tetragonal Sc2IrIn8 (P4/mmm, tetragonal)
functional: r2SCAN meta-GGA
interband ε2 (3 eV): 14
interband ε2 (5 eV): 7.8

tetragonal Ti10CuSb5 (I422, tetragonal)
functional: r2SCAN meta-GGA
interband ε2 (3 eV): 14
interband ε2 (5 eV): 9.8

trigonal Sc2Ir3Zn (P-3m1, trigonal)
functional: r2SCAN meta-GGA
interband ε2 (0.5 eV): 36
interband ε2 (0.75 eV): 20
interband ε2 (1 eV): 16
interband ε2 (1.25 eV): 26
interband ε2 (1.5 eV): 29
interband ε2 (2 eV): 16

orthorhombic SrAg2 (Imma, orthorhombic)
functional: r2SCAN meta-GGA
interband ε2 (0.5 eV): 55
interband ε2 (0.75 eV): 31
interband ε2 (1 eV): 18
interband ε2 (1.25 eV): 18
interband ε2 (1.5 eV): 19
interband ε2 (2 eV): 14

rhombohedral Ca3Au8Bi (R3m, rhombohedral)
functional: r2SCAN meta-GGA
interband ε2 (0.5 eV): 77
interband ε2 (0.75 eV): 72
interband ε2 (1 eV): 63
interband ε2 (1.25 eV): 39
interband ε2 (1.5 eV): 27
interband ε2 (2 eV): 16

Nb3CrMn2 (P4/mmm)
functional: r2SCAN meta-GGA
interband ε2 (0.5 eV): 25
interband ε2 (0.75 eV): 25
interband ε2 (1 eV): 30
interband ε2 (1.25 eV): 29
interband ε2 (1.5 eV): 30
interband ε2 (2 eV): 35

WPt3 (Pmmn)
functional: r2SCAN meta-GGA
interband ε2 (3 eV): 29
interband ε2 (5 eV): 9.1

tetragonal Nb2CoPt (P4/mmm, tetragonal)
functional: r2SCAN meta-GGA
interband ε2 (3 eV): 19
interband ε2 (5 eV): 12